formula	space group	system	theory	remark	result
gas-phase electron-impact dissociative ionization e + Ru(C2H4)(CO)3 → Ru(CO)3⁺ + C2H4 + 2e	-	-	B2GP-PLYP-D3(BJ)//ωB97X-D3(BJ)	not checked against measurements	0 K thermochemical threshold energy 9.40 eV
cobalt	No. 194	free-standing 1.39 nm thick (0001) film, thickness of 7 atomic planes	r²SCAN on rescaled PBEsol geometries	this method missed its lab check on elements' work functions	work function 4.93 eV
clean copper (111) versus OH-terminated amorphous SiO2 (4.1 OH/nm²)	-	initial uptake of bis(cyclopentadienyl)dimethylhafnium after the inhibitor trimethoxy(propyl)silane (100 Pa; a layer with a one-molecule gap in each cell wherever it stays), precursor gas at 10 Pa	transition-state theory on rev-vdW-DF2//r²SCAN+rVV10 (no better than guessing on published processes)	this method missed its lab check on sticking probabilities; first steps on ideal surfaces, not a film's selectivity; one patch of a glass that a learned potential made; the limits are for a further step that takes 1 s or no time; the slab has a lower form; this approach missed its lab check on selectivity; uptake on Cu(111) may be too high	lower bound on log10(r_uptake on Cu(111) / r_uptake on SiO2) at 150 °C -12.9; lower bound on log10(r_uptake on Cu(111) / r_uptake on SiO2) at 250 °C -11.8; lower bound on log10(r_uptake on Cu(111) / r_uptake on SiO2) at 350 °C -10.4; upper bound on log10 of the uptake-rate ratio, Cu(111) to SiO2, at 150 °C -7.3; upper bound on log10 of the uptake-rate ratio, Cu(111) to SiO2, at 250 °C -7.0; upper bound on log10 of the uptake-rate ratio, Cu(111) to SiO2, at 350 °C -6.4
CaBe2Ge2-type Pt2SrAs2	-	crystal structure from r2SCAN	HSE06 + Boltzmann transport with a constant mean free path	the same calculation in r2SCAN missed its lab check; so anisotropic that a polycrystal's value can lie far from the mean	apparent carrier conc. n_Hall at 295 K (from magnitude of avg. RH) 3.01 ×10²² cm⁻³; μH/λ at 295 K (mean free path λ in nm) 1.31 cm²/Vs
amorphous In2O3	-	O atom (bonded to 4 In; 3.52 Å from the defect) at interstitial H (charge +1; as a hydroxyl; nearest metals In at 2.6 Å, In at 2.6 Å, In at 2.9 Å, In at 3.0 Å and In at 3.2 Å)	r²SCAN	not checked against measurements; a learned potential made the glass; without the cell's charged background, about 0.2 eV higher per unit of positive charge; with the core hole its sign may differ	initial-state O 1s core-level shift (CLS) from the mean O binding energy in the defect-free film 0.52 eV; initial-state chemical shift of the O 1s XPS binding energy from the same atom's defect-free value 0.28 eV
dehydrated amorphous SiO2 with 1.4 free OH groups per nm² and strained, exposed Si atoms	-	inhibitor layer of (dimethylamino)trimethylsilane (bound by SiMe3(NMe2) → SiC3H9* + C2H6N*, opening a bond of the surface), 1.45 nm² supercell	HSE06-D3(BJ)//r²SCAN+rVV10	r2SCAN+rVV10 missed its lab check on layers' densities and losses; one more molecule would fit; one patch of a glass that a learned potential made; the slab has a lower form	saturation uptake per unit area, until sites run out or further molecules gain over 1.0 eV less than the first 0.7 molecules per nm²
tetragonal (P42/nmc) ZrO2:Sr with Sr at a cation-site fraction of 3.12% and compensating V_O at an O-site fraction of 1.56%	-	-3% biaxial strain relative to the polar phase's (111) plane, lowest-energy orientation for this phase, one Zr31SrO63 SQS cell	GGA-PBEsol	not checked against measurements; the tetragonal cell is distorted, and is tetragonal only on average	calculated band-gap energy (counting any defect levels) 3.9 eV
Zn2V3N	No. 213	crystal structure from r2SCAN	HSE	this method found a gap on its coarse mesh, which may be false	mean Fermi velocity vF 2.42 ×10⁵ m/s
3C-silicon carbide	No. 216	Ag_{C}, charge state +3, free-carrier scattering neglected, defect concentration 1 × 10²⁰ cm⁻³	PBEsol (partly with r²SCAN force constants) + T-matrix and Boltzmann transport	the same calculation in r2SCAN missed its lab check on dopants that give free carriers; from a small supercell, whose images affect the defect strongly	average phonon-defect scattering rate at 2 THz due to the mass difference only 1.2 ns⁻¹; average phonon-defect scattering rate at 3 THz due to the mass difference only 9.5 ns⁻¹; average phonon-defect scattering rate at 4 THz due to the mass difference only 73 ns⁻¹; average phonon-defect scattering rate at 6 THz due to the mass difference only 250 ns⁻¹; average phonon-defect scattering rate at 8 THz due to the mass difference only 78 ns⁻¹; average phonon-defect scattering rate at 12 THz due to the mass difference only 84 ns⁻¹
amorphous InGaZnO4	-	H atom (of a hydroxyl; nearest O at 0.991 and 1.74 Å; its O has Ga at 2.09 Å (which has 5 O), In at 2.11 Å (5 O), Zn at 2.23 Å (5 O)) at interstitial H (charge +1; as a hydroxyl; nearest metals In at 2.5 Å, Ga at 2.6 Å, Ga at 2.7 Å, Zn at 2.7 Å and In at 3.0 Å)	LAK on r²SCAN geometries	such values missed their lab check, which had only other elements; a learned potential made the glass	nuclear quadrupole coupling constant C_Q of ²H 0.214 MHz; quadrupolar asymmetry 0.07
CH3C-covered Co/Si-terminated CoSi2(110)	-	surface cell area 1.21 nm²	rev-vdW-DF2	not checked against measurements; the surface itself rearranges	E_f per adsorbate at 8.2 nm⁻² (average, referenced to CH4(g) and H2(g)) 1.99 eV; E_f per adsorbate at 9.9 nm⁻² (average, referenced to CH4(g) and H2(g)) 2.18 eV
amorphous 1:2:1 indium-gallium-zinc oxide	-	Zn atom (bonded to 4 O at 1.96 to 2.06 Å), pristine structure from quench run 2	r²SCAN	such values missed their lab check; a learned potential made the glass	zinc-67 quadrupolar coupling C_Q 16.4 MHz; quadrupolar asymmetry 0.73
c-silicon	-	As_{Si}-N_{Si} complex, charge 0, atom: As with 3 Si at 2.38 Å, part of the defect	r²SCAN ΔSCF	such values missed their lab check; one k-point can split like atoms by about 0.3 eV	As 3d core-level binding energy shift relative to substitutional As on the Si site in charge state +1 -1.33 eV; initial-state As 3d binding-energy shift with respect to the As_Si defect with charge +1 -1.39 eV; final-state contribution to the As 3d core-level shift relative to As on the Si site in charge state +1 0.06 eV
Hacac adsorbed on Si-terminated MnP-type RhSi(011) (axes b < a < c)	-	Hacac: acetylacetone (enol)	detailed balance with unit sticking on optB88-vdW//rev-vdW-DF2	the same calculation in rev-vdW-DF2 missed its lab check on binding energies	common logarithm of the desorption rate coefficient k_des in s⁻¹ at 200 °C 2.6; common logarithm of the desorption rate coefficient k_des in s⁻¹ at 300 °C 5.3; common logarithm of the desorption rate coefficient k_des in s⁻¹ at 400 °C 7.2
Pd2YGe	No. 62	r2SCAN-relaxed structure, c < b < a	HSE06 + Boltzmann transport with a constant mean free path	the same calculation in r2SCAN missed its lab check; so anisotropic that a polycrystal's value can lie far from the mean	low-field Hall coefficient R0 for H ∥ a at T = 295 K -3.22 ×10⁻¹⁰ m³/C; low-field ordinary Hall constant at 295 K for a field applied along the b direction (positive if hole-like) 4.03 ×10⁻¹⁰ m³/C; initial slope dρ_H/dB of the ordinary Hall resistivity at 295 K for B ∥ c (negative if electron-like) -12.7 ×10⁻¹⁰ m³/C; orientation-averaged normal Hall coefficient at 295 K (low field, negative for n-type conduction) -3.95 ×10⁻¹⁰ m³/C
amorphous 3:1:1 indium-gallium-zinc oxide	-	O atom (bonded to 1 In, 1 Ga and 2 Zn; 3.08 Å from the defect) at interstitial H (charge -1; as a hydroxyl; nearest metals Zn at 2.3 Å, Zn at 2.5 Å, In at 2.5 Å, In at 2.8 Å and Ga at 3.0 Å)	r²SCAN	not checked against measurements; a learned potential made the glass; metals trap two of the electrons, and in HSE06 such forms are almost never as stable as charge +1; includes a lasting rearrangement of the glass; without the cell's charged background, about 0.2 eV higher per unit of positive charge; with the core hole its sign may differ	initial-state O 1s core-level shift (CLS) from the mean O binding energy in the defect-free film 0.76 eV; initial-state chemical shift of the O 1s XPS binding energy from the same atom's defect-free value -0.06 eV